Calculated properties

When rhombohedral Bi (R-3m) is calculated with r2SCAN meta-GGA, the highest Γ-point phonon frequency of the simulation cell is 113.7 cm^-1.